Calculated properties

When the 189Os Mössbauer effect in Os₂SmSi₂ (space group I4/mmm, tetragonal) is calculated with r²SCAN, the Os Mössbauer isomer shift with respect to the ¹⁸⁹Ir source is 0.17 mm/s, the Os quadrupole coupling constant is 12.96 mm/s, the Vzz(Os) is 18.2 ×10²¹ V/m² and the asymmetry parameter η of the Os EFG tensor is 0.00.
When lithium hexafluoroiridate(IV) (Li₂IrF₆) (space group P4₂/mnm, tetragonal) is calculated with r²SCAN, the Vzz(Ir) is -42.5 ×10²¹ V/m² and the asymmetry parameter η of the Ir EFG tensor is 0.14.
We ran r2SCAN+rVV10 with HSE06 band edges on Gd on the Hg site in Hg₂MgS₃ (space group Imm2, orthorhombic) (growth conditions most conducive to defect formation) and found that its E_form (EF at midgap) is 0.72 eV.
We ran r²SCAN on the 197Au Mössbauer effect in AuPd₃Ca (space group Imma, orthorhombic) and found that its gold quadrupole splitting Δ is -2.97 mm/s, its Vzz(Au) is -27.7 ×10²¹ V/m² and its asymmetry parameter η of the Au EFG tensor is 0.24.
We ran r2SCAN+rVV10 on BiSnAu₂Ba (space group I-4m2, tetragonal) and found that its magnitude of e²qQ/h at the Au site is 198 MHz and its position of the highest-frequency peak in the gold NQR spectrum is 99.1 MHz.
When Si on the Al site paired with F on the O site in rhombohedral lanthanum aluminate is calculated with HSE06 (remark: at or just beyond a band edge in HSE06), the (2+/0) transition level above the valence band is 5.65 eV and the (2+/0) transition level below the conduction band is -0.18 eV.
We ran r²SCAN on Ag2HgGeS4 (space group Pc) and found that its root-mean-square displacement of Ag along one axis at 298 K is 0.193 Å, its root-mean-square displacement of Hg along one axis at 298 K is 0.185 Å, its root-mean-square displacement of Ge along one axis at 298 K is 0.108 Å and its root-mean-square displacement of S along one axis at 298 K is 0.135 Å.
We ran r2SCAN with spin–orbit coupling on NiRhIrPd (space group P4mm) and found that its orbital moment of Ir for a-axis magnetisation is 0.011 Bohr magnetons and its orbital moment of Pd for a-axis magnetisation is 0.024 Bohr magnetons.
When Gd on Cu's site in CuScHfS4 (space group Imma) (in the growth that favours it most) is calculated with r2SCAN with HSE06 band edges (remark: further charges may be stable), the charge-state +2 formation energy (EF at the VB maximum) is -0.98 eV, the charge-state +1 formation energy (EF at the VB maximum) is -0.11 eV and the charge-state 0 formation energy (EF at the VB maximum) is 0.79 eV.
We ran r²SCAN on BiGeTeO₆ (space group P-31c, trigonal) and found that its shortest Ge–O distance is 1.91 Å, its shortest Te–O distance is 2.05 Å and its shortest Bi–O distance is 2.40 Å.
We ran r2SCAN with spin–orbit coupling on CB electrons in ordered ZnTe₀.₈S₀.₂ (space group Imm2, orthorhombic) and found that its maximum PF/τ at 900 K with a Seebeck coefficient of at least 100 μV/K in magnitude is 19 ×10¹⁰ W/(m K² s).
We ran HSE06 on F-43m GaP(100) on P-4m2 InGaP2(001) [zincblende (100)], fit 3 (remark: not checked against measurements) and found that its ΔEv (film relative to the substrate) is -0.15 eV.
When AlBiSr₂S₅ (space group Cmc2₁, orthorhombic) is calculated with r²SCAN, the r.m.s. amplitude of vibration of aluminum parallel to the a axis at 298 K is 0.087 Å, the RMS atomic displacement (Al, b axis, 298 K) is 0.100 Å, the Al c-axis RMS displacement at 298 K is 0.099 Å, the r.m.s. amplitude of vibration of sulfur parallel to the a axis at 298 K is 0.095 Å, the RMS atomic displacement (S, b axis, 298 K) is 0.109 Å and the S c-axis RMS displacement at 298 K is 0.106 Å.
We ran r²SCAN on PtNi₂CoSc₄ (space group R-3m, rhombohedral) and found that its Vzz(Pt) is -3.16 ×10²¹ V/m².
We ran r2SCAN with HSE06 band edges on Nb on the Ti site in Sn₇TiO₁₆ (space group Immm, orthorhombic) (remark: further charges may be stable) and found that its ΔEb (classical, nonradiative hole capture, q = 0) is 1.43 eV and its vertical emission energy for radiative hole capture by the 0 state is 2.07 eV.
We ran r²SCAN on Ir₂CaBa₃O₉ (space group P-3m1, trigonal) and found that its Vzz(Ir) is -3.33 ×10²¹ V/m² and its asymmetry parameter η of the Ir EFG tensor is 0.00.
When IrMn₂Te₆ (space group P-31m, trigonal) is calculated with r2SCAN+rVV10, the magnitude of e²qQ/h at the Ir site is 72.9 MHz and the position of the highest-frequency peak in the iridium NQR spectrum is 36.4 MHz.
We ran r²SCAN on the 193Ir Mössbauer effect in PdIrRh₆ (space group C2/m, monoclinic) and found that its iridium quadrupole splitting Δ is -0.26 mm/s, its Vzz(Ir) is -1.67 ×10²¹ V/m² and its asymmetry parameter η of the Ir EFG tensor is 0.29.
We ran r²SCAN on BaBe(PO4)F (space group Cc) and found that its root-mean-square displacement of Ba along one axis at 298 K is 0.096 Å, its root-mean-square displacement of Be along one axis at 298 K is 0.085 Å, its root-mean-square displacement of P along one axis at 298 K is 0.074 Å, its root-mean-square displacement of O along one axis at 298 K is 0.097 Å and its root-mean-square displacement of F along one axis at 298 K is 0.108 Å.
We ran r²SCAN on Pu₂PdBaS₄ (space group Cmcm, orthorhombic) and found that its VBM offset between the two spin channels is 0.29 eV and its energy of the other spin channel's band edge above the conduction band minimum is 0.71 eV.
When Br on Se's site in BiSiSe3 (space group R-3) is calculated with DD-RSH-CAM, the (+/-) transition level above the valence band is 0.92 eV and the (+/-) transition level below the conduction band is 0.47 eV.
We ran r2SCAN with spin–orbit coupling on Rh₄CrTi₅ (space group P4/mmm, tetragonal) and found that its m_orb(Cr) for M ∥ c is -0.003 Bohr magnetons and its orbital moment of Cr for a-axis magnetisation is -0.002 Bohr magnetons.
We ran HSE06 with spin–orbit coupling on In0.1875Al0.625Ga0.1875N/In0.1875Al0.8125N on GaN(0001) (remark: this method failed a lab check: barrier for holes) and found that its ΔEv (first layer relative to the second layer) is 0.111 eV.
We ran r²SCAN on the 193Ir Mössbauer effect in IrNi₂Fe (space group Pmmn, orthorhombic) and found that its iridium quadrupole splitting Δ is -0.81 mm/s, its Vzz(Ir) is -5.16 ×10²¹ V/m² and its asymmetry parameter η of the Ir EFG tensor is 0.27.
When La3RuI3 (space group P21/m) is calculated with r2SCAN with spin–orbit coupling (remark: The undoped crystal's own electrons and holes change the coefficient by 10 μV/K or more up to 10²⁰ per cm³ at 300 K, up to 10²⁰ at 600 K and up to 10²¹ at 900 K, and the second set's often at heavier doping and lower temperature too. Those values hang on the overlap, and on giving electrons and holes the same relaxation time. r2SCAN can close a real gap), the Seebeck coefficient α without doping (second most conductive axis, T = 600 K) is 50 uV/K.
When Zr on Hf's site in rutile HfO2 (space group P42/mnm) (in the growth that favours it most) is calculated with r2SCAN with HSE06 band edges (remark: further charges may be stable), the E_form (EF at midgap) is 0.19 eV.
We ran r2SCAN+U on FeMn₂O₄ (space group C2/c, monoclinic) and found that its shear modulus is 56.6 GPa, its modulus of elasticity is 152 GPa, its Poisson's ratio is 0.34, its mass density is 4.87 g cm⁻³, its K is 163 GPa and its universal elastic anisotropy (AU) is 0.77.
When Y3CuSe6 (space group P21/m) is calculated with r2SCAN shifted to the HSE06 gap, the real part of the complex refractive index at 589 nm is 2.95.
When OsNaH₂Cl₈ (space group C2/m, monoclinic) is calculated with r2SCAN+rVV10, the magnitude of e²qQ/h at the Os site is 152 MHz and the position of the highest-frequency peak in the osmium NQR spectrum is 79.1 MHz.
We ran r²SCAN on the 193Ir Mössbauer effect in GaIr₂MgSr₂ (space group Ibam, orthorhombic) and found that its iridium quadrupole splitting Δ is -0.79 mm/s, its Vzz(Ir) is -4.49 ×10²¹ V/m² and its asymmetry parameter η of the Ir EFG tensor is 0.96.
We ran r2SCAN with spin–orbit coupling on AlCo₄La (space group Cmmm, orthorhombic) and found that its MCA constant is 0.042 MJ/m³ and its magnetic anisotropy energy (MAE) is 0.0062 meV per magnetic atom.
When Ir₂RuV (space group P4/mmm, tetragonal) is calculated with r²SCAN, the Vzz(Ru) is -0.48 ×10²¹ V/m².